| compound | symmetry | theory | result |
|---|---|---|---|
| Na2Cu2ThSe4 | No. 12 | r2SCAN with spin–orbit coupling | SOC-induced valence-band spin splitting 0.00 meV; valence-band spin-splitting coefficient α 0.00 eV Å; spin splitting of the conduction band 0.00 meV; spin-splitting strength α in the conduction band 0.00 eV Å |
| AgBeAsO4 | No. 82 | r2SCAN with spin–orbit coupling | SOC-induced valence-band spin splitting 69 meV; spin splitting of the conduction band 0.00 meV |
| Ba2AgAlS4 | P21/c | r2SCAN with spin–orbit coupling | SOC-induced valence-band spin splitting 0.00 meV; valence-band spin-splitting coefficient α 0.00 eV Å; spin splitting of the conduction band 0.00 meV; spin-splitting strength α in the conduction band 0.00 eV Å |
| CH4N8O4 | Pc | r2SCAN with spin–orbit coupling | SOC-induced valence-band spin splitting 0.00 meV; spin splitting of the conduction band 0.00 meV |
| CaCeAg2Cl8 | No. 10 | r2SCAN with spin–orbit coupling | SOC-induced valence-band spin splitting 0.00 meV; valence-band spin-splitting coefficient α 0.00 eV Å; spin splitting of the conduction band 0.00 meV; spin-splitting strength α in the conduction band 0.00 eV Å |
| SrInP | P3m1 | r2SCAN with spin–orbit coupling | SOC-induced valence-band spin splitting 0.00 meV; spin splitting of the conduction band 29 meV |
| LaAcPa2O8 | No. 119 | r2SCAN with spin–orbit coupling | SOC-induced valence-band spin splitting 7 meV; spin splitting of the conduction band 2 meV; spin-splitting strength α in the conduction band 0.05 eV Å |
| Ba2YGaTe5 | No. 36 | r2SCAN with spin–orbit coupling | SOC-induced valence-band spin splitting 3 meV; valence-band spin-splitting coefficient α 0.17 eV Å; spin splitting of the conduction band 13 meV; spin-splitting strength α in the conduction band 0.65 eV Å |
| C24H26N6O4 | P-1 | r2SCAN with spin–orbit coupling | SOC-induced valence-band spin splitting 0.00 meV; valence-band spin-splitting coefficient α 0.00 eV Å; spin splitting of the conduction band 0.00 meV; spin-splitting strength α in the conduction band 0.00 eV Å |
| Ba2YPaO6 | C2/m | r2SCAN with spin–orbit coupling | SOC-induced valence-band spin splitting 0.00 meV; valence-band spin-splitting coefficient α 0.00 eV Å; spin splitting of the conduction band 0.00 meV; spin-splitting strength α in the conduction band 0.00 eV Å |
| Cs2AgBaCl5 | No. 36 | r2SCAN with spin–orbit coupling | SOC-induced valence-band spin splitting 23 meV; valence-band spin-splitting coefficient α 0.31 eV Å; spin splitting of the conduction band 0.00 meV |
| AlPSe4 | No. 112 | r2SCAN with spin–orbit coupling | SOC-induced valence-band spin splitting 0.00 meV; spin splitting of the conduction band 0.00 meV |
| C7H14AgF3O3S4Si | No. 4 | r2SCAN with spin–orbit coupling | SOC-induced valence-band spin splitting 0.00 meV; spin splitting of the conduction band 2 meV |
| Na3Y2BiSe6 | C2/m | r2SCAN with spin–orbit coupling | SOC-induced valence-band spin splitting 0.00 meV; valence-band spin-splitting coefficient α 0.00 eV Å; spin splitting of the conduction band 0.00 meV; spin-splitting strength α in the conduction band 0.00 eV Å |
| NaSc(SO4)2 | No. 12 | r2SCAN with spin–orbit coupling | SOC-induced valence-band spin splitting 0.00 meV; valence-band spin-splitting coefficient α 0.00 eV Å; spin splitting of the conduction band 0.00 meV; spin-splitting strength α in the conduction band 0.00 eV Å |
| K8P2S | No. 71 | r2SCAN with spin–orbit coupling | SOC-induced valence-band spin splitting 0.00 meV; valence-band spin-splitting coefficient α 0.00 eV Å; spin splitting of the conduction band 0.00 meV; spin-splitting strength α in the conduction band 0.00 eV Å |
| Na5OsO4N | No. 63 | r2SCAN with spin–orbit coupling | SOC-induced valence-band spin splitting 0.00 meV; valence-band spin-splitting coefficient α 0.00 eV Å; spin splitting of the conduction band 0.00 meV; spin-splitting strength α in the conduction band 0.00 eV Å |
| Ba(BrO3)2·H2O | No. 15 | r2SCAN with spin–orbit coupling | SOC-induced valence-band spin splitting 0.00 meV; valence-band spin-splitting coefficient α 0.00 eV Å; spin splitting of the conduction band 0.00 meV; spin-splitting strength α in the conduction band 0.00 eV Å |
| LiYb2Cl5 | No. 15 | r2SCAN with spin–orbit coupling | SOC-induced valence-band spin splitting 0.00 meV; valence-band spin-splitting coefficient α 0.00 eV Å; spin splitting of the conduction band 0.00 meV; spin-splitting strength α in the conduction band 0.00 eV Å |
| Rb2TiSe3 | No. 2 | r2SCAN with spin–orbit coupling | SOC-induced valence-band spin splitting 0.00 meV; valence-band spin-splitting coefficient α 0.00 eV Å; spin splitting of the conduction band 0.00 meV; spin-splitting strength α in the conduction band 0.00 eV Å |
| SrAlH5 | No. 57 | r2SCAN with spin–orbit coupling | SOC-induced valence-band spin splitting 0.00 meV; valence-band spin-splitting coefficient α 0.00 eV Å; spin splitting of the conduction band 0.00 meV; spin-splitting strength α in the conduction band 0.00 eV Å |
| NaPbScCl6 | No. 163 | r2SCAN with spin–orbit coupling | SOC-induced valence-band spin splitting 0.00 meV; valence-band spin-splitting coefficient α 0.00 eV Å; spin splitting of the conduction band 0.00 meV; spin-splitting strength α in the conduction band 0.00 eV Å |
| C28H26N4S4 | P-1 | r2SCAN with spin–orbit coupling | SOC-induced valence-band spin splitting 0.00 meV; valence-band spin-splitting coefficient α 0.00 eV Å; spin splitting of the conduction band 0.00 meV; spin-splitting strength α in the conduction band 0.00 eV Å |
| TlLu(CO3)2 | No. 15 | r2SCAN with spin–orbit coupling | SOC-induced valence-band spin splitting 0.00 meV; valence-band spin-splitting coefficient α 0.00 eV Å; spin splitting of the conduction band 0.00 meV; spin-splitting strength α in the conduction band 0.00 eV Å |